Simulation summary

When Hg$_{3}$TlO$_{2}$F$_{3}$ in C2, no. 5 is calculated with DFT-HSE06, the calculated VBM–CBM gap is 2.87 eV.
We ran DFT-HSE06 on Ca$_{2}$BaF$_{6}$ in C2/c, no. 15 and found that its calculated VBM–CBM gap is 8.94 eV.